When CsK2Cl3 (space group P-3m1) is calculated with vdW-DF-cx, the theoretical smallest direct gap is 5.254 eV.

When MgLa2SiO6 (space group R-3) is calculated with HSE06, the theoretical smallest direct gap is 5.784 eV and the hole mass (harmonic mean over directions) is 1.720 m_e.

We ran N12 on Sr3MoO6 (space group P2_1/c) (under 8 GPa) and found that its theoretical smallest direct gap is 2.586 eV.

When Mg3SnSe2Te2 (space group R3m) ((11-20) in-plane biaxial strain of -2.4%) is calculated with HSE06, the theoretical smallest direct gap is 1.620 eV.

We ran PBEsol on Ga5Al3PSb7 (space group Pmm2) and found that its theoretical smallest direct gap is 0.323 eV.

We ran evGW0@r2SCAN on RbBaCl3 (space group R-3) (fixed RbPbCl3 cell) and found that its theoretical smallest direct gap is 8.274 eV.

When Ag2CaBr4 (space group C2/m) is calculated with PBEsol, the theoretical smallest direct gap is 2.055 eV.

When Pb3Hg3S4Te2 (space group P3m1) is calculated with B3PW91, the theoretical smallest direct gap is 0.561 eV.